First-principles data

monoclinic Ag₂In₂SeS₃ (C2), ε_biax = +1% in the (001) plane by HSE12 → volume 26 Å³/atom
monoclinic Li₂YScI₈ (C2/m) by optB88-vdW → volume 36 Å³/atom
orthorhombic La₄Au₂Zn₃Ag₃ (Fmm2) by MACE-MPA-0 (machine-learned potential) → volume 24 Å³/atom
hexagonal AuPd (P-6m2) by PET-OMAD-S (machine-learned potential) → volume 16 Å³/atom
K2SiGeH6 (Pm) by r2SCAN meta-GGA → volume 16 Å³/atom
monoclinic W₂Mo₂Te₅Se₃ (Pm) by rVV10 → volume 25 Å³/atom
tetragonal MoRu₄Al₃ (P4/mmm) by r2SCAN meta-GGA → volume 14 Å³/atom
BaSr3SbBr5 (Imm2), -1.6% biaxial strain in the (010) plane by BEEF-vdW → volume 39 Å³/atom